Simulation summary

zinc-blende silicon carbide, Ag-on-Si substitution (AgSi), 3C polytype, charge 0, spin 3/2, about Td symmetry, nucleus: Si with 4 C at 1.85 to 1.89 Å, 3.12 Å from the atom with the most spin, mean of 12 alike; HSE06 (remark: the isotropic part lacks core polarization); weakest principal silicon-29 hyperfine coupling 5.59 MHz; intermediate-magnitude principal value of the ²⁹Si hyperfine tensor 6.15 MHz; largest-magnitude principal component of A(²⁹Si) 6.33 MHz